Q: What does LAK give for cubic CoIrSc2 [Fm-3m]?
A: The net magnetization is 0.05 μB per atom.

Task: estimate the PBEsol+SOC result for tetragonal GaCoIr2 [P4/mmm] (remark: not the ground state).
Answer: net magnetization 0.35 μB per atom

Q: What does r2SCAN+rVV10 give for rhombohedral dichromium triselenide [R-3c]?
A: The net magnetization is 1.20 μB per atom.

Task: estimate the vdW-DF-cx result for SrCr2C2 [I4/mmm] (+0.5% biaxial strain in the (001) plane).
Answer: net magnetization 0.04 μB per atom

Q: What does HSE06 give for cubic PbMn [P213]?
A: The net magnetization is 2.14 μB per atom.

Task: estimate the r2SCAN+rVV10 result for rhombohedral V2SSeTe2 [R3m] (in the unit cell of Zr2SSeTe2).
Answer: net magnetization 0.36 μB per atom

Task: estimate the optB88-vdW result for tetragonal ZnFeZr2 [P4/mmm].
Answer: net magnetization 0.11 μB per atom

Q: What does PBEsol+SOC give for monoclinic V3S3SeTe2 [Cm]?
A: The net magnetization is 0.24 μB per atom.